SrAl2ZrO6 (space group R32) by rigid-ion Morse (force field) => average volume per atom 10 Å³ per atom
TaNb4N5 (space group Amm2), +1.6% isotropic strain within the (001) plane by DFT-PBEsol => average volume per atom 11 Å³ per atom